At the r2SCAN-L level, monoclinic Cu2GeS3 shows an atomic volume of 19 Å³ per atom. According to revPBE, LiYbW2O8 (space group P2/c) has a calculated band gap E_g of 0.0 eV.